Within HISS, substitutional Pt on the Mg site in B1 magnesium monoxide (net magnetization 0 μB (q = +2), 1 μB (q = +1)) (remark: this method missed its lab check) is found to have a transition level ε(2+/+) measured from the VBM of 3.26 eV and a transition level ε(2+/+) measured down from the CBM of 4.55 eV.
Within r²SCAN with HSE06 band edges + a polaron self-interaction correction, substitutional Ta on the Zn site in inverse spinel dizinc stannate in #91 (lattice site of multiplicity 4 and Wyckoff letter a, bonded to 6 O, bond lengths averaging 2.13 Å) (remark: a lower state may be missing; spin-orbit coupling matters here, and is left out; less sure for a partly filled d or f shell; an unsure finite-size correction; the host's gap may be too narrow) is found to have a transition level ε(3+/2+) measured from the VBM of 2.60 eV and a transition level ε(3+/2+) measured down from the CBM of 0.67 eV.
Within HISS, a complex of a vacant O site and substitutional Y on the Al site in corundum (aluminium oxide) (net magnetization 1 μB (q = -1), 0 μB (q = -2)) (remark: the spin is unsure; this method missed its lab check) is found to have a transition level ε(-/2-) measured from the VBM of 8.61 eV and a transition level ε(-/2-) measured down from the CBM of 0.83 eV.
Within G0W0 from r²SCAN + r²SCAN relaxation energies, Sc on Be's site in wurtzite BeO in P63mc (remark: less sure for a partly filled d or f shell; the host's gap may be too narrow; not converged with the cell's size; not checked against measurements) is found to have a transition level ε(+/0) measured from the VBM of 7.70 eV.
Al_Sn in a puckered SnSe single layer without substrate was studied in rev-vdW-DF2 (remark: such values missed their lab check), where its transition level ε(+/0) measured from the VBM equals 0.78 eV, its transition level ε(+/0) measured down from the CBM equals 0.23 eV and its ε(+1/0) vs. vacuum equals -3.75 eV.
An interstitial W atom in monoclinic hafnium dioxide (charge-state-specific ground-state geometry) was studied in HSE06 (remark: not checked against measurements), where its transition level ε(2+/+) measured from the VBM equals 3.87 eV, its pressure coefficient of the (+2/+1) transition level relative to the valence band maximum equals 15 meV/GPa and its pressure coefficient of the (+2/+1) transition level relative to the conduction band, as depth below the CBM equals -15 meV/GPa.
Zn on In's site in InAl3As4 in P-43m (an ordered alloy) was studied in r²SCAN with HSE06 band edges + a hydrogenic model with r²SCAN's band mass (remark: this method missed its lab check), where its transition level ε(0/-) measured from the VBM equals 0.09 eV and its transition level ε(0/-) measured down from the CBM equals 2.06 eV.
C on Si's site next to Ti on Si's site in β-Si3N4 in P63/m (net spin 1 μB at charge +1 and 0 μB at charge 0, in a metastable form at charge 0) was studied in HISS (remark: this method missed its lab check), where its transition level ε(+/0) measured from the VBM equals 1.68 eV and its transition level ε(+/0) measured down from the CBM equals 4.94 eV.